Simulation summary

With r²SCAN+rVV10, we obtain for a Ga3Te(10-14) slab (R-3m, No. 166) a γ_surf of 0.4 J/m².

With HSE, we obtain for Al2BiAs (P-4m2, No. 115) a computed minimum direct energy gap of 0.79 eV and a computed fundamental gap including spin–orbit effects of 0.26 eV.

With r²SCAN, we obtain for Sr2ZnIn3 (Cm, No. 8) a ρ_calc of 5.76 g/cm³, a ΔE vs. competing phases of 3 meV/atom, an E_coh per atom of 2.58 eV per atom and a density of states at the Fermi energy of 0.32 per eV per atom.

Calculations on an AcN(0001) slab (P63mc, No. 186) with r²SCAN+rVV10 (remark: may be polar) yield a γ_surf of 0.9 J/m².

With r²SCAN, we obtain for the (01-11) surface of HfTaN (P3m1) a γ_surf of 2.1 J/m².

With r²SCAN+U with the gap of HSE06, with independent particles, we obtain for Sr3V5O12 (Ia-3d) an extinction coefficient κ of the film at a wavelength of 365 nm of 0.69 and a film refractive index at 365 nm of 1.98.

With r²SCANh, we obtain for Mn5PdS8 (F-43m, No. 216) an average volume per atom of 19 Å3/atom.

Calculations on KAlTe2 (I4/mcm, No. 140) with r²SCAN yield an absolute ratio of negative- to positive-Grüneisen mode contributions to thermal expansion at 300 K, calculated with r²SCAN of 0.00 %.

Calculations on Bi2SnTe4 (R-3m, No. 166) with r²SCAN yield an electron-phonon coupling strength calculated with r2SCAN at a hole concentration of 0.1 per atom of 1.08, an Allen–Dynes log-average phonon frequency (0.1 holes/atom, r2SCAN) of 7.4 meV, a r2SCAN superconducting transition temperature from anisotropic theory with 0.1 holes per atom of 7.3 K and a r2SCAN Tc for p-type doping of 0.1 holes per atom of 6.9 K.

With DD-r²SCANH with spin-orbit coupling, we obtain for CuGa5Se4S4 (P-42m) a minimum direct energy gap less the fundamental gap with the dielectric-dependent hybrid DD-r²SCANH of 0.19 eV.

Calculations on an ordered CdSiAs0.5P1.5(30-1) slab (C2, No. 5) with r²SCAN yield a γ_surf of 0.8 J/m².

With r²SCAN, we obtain for an ordered Ta0.5Nb0.5ON(112) slab (P21, No. 4) a γ_surf of 1.6 J/m².

Calculations on Sc2ZrN3 (P-3m1, No. 164) (spin-orbit: if heavy) with anisotropic Eliashberg theory in r²SCAN yield a superconducting transition temperature from anisotropic Eliashberg theory in r2SCAN, including any correction for spin-orbit coupling of 0.6 K.

Calculations on ZnGa2GeN4 (I-42m, No. 121) with r²SCAN yield a κL along a at 300 K (BTE, r2SCAN) of 84.69 W/(m K), a κph(300 K) parallel to b from the Peierls–Boltzmann equation at the r²SCAN level of 84.69 W/(m K), a lattice thermal conductivity along the c axis at 300 K (BTE, r2SCAN) of 88.60 W/(m K), a phonon mean free path at 50% cumulative lattice thermal conductivity at 300 K (BTE, r2SCAN) of 329.1 nm, a lattice contribution to the thermal conductivity at 300 K (directional average, single isotope per element, r2SCAN + BTE) of 95.33 W/(m K) and a 4-phonon to total scattering rate ratio for heat-carrying modes (phonon BTE, r2SCAN, 300 K) of 3.3 %.

With DFT (HSE06), we obtain for Al2VO5 (Cmcm, No. 63) (start: HSE06) an Eg (HSE06 starting point for G₀W₀) of 2.27 eV.

Calculations on Ca2In2SeS4 (P-3m1, No. 164) with r²SCAN+rVV10 yield a total magnetic moment per atom of 0.0 μB/atom.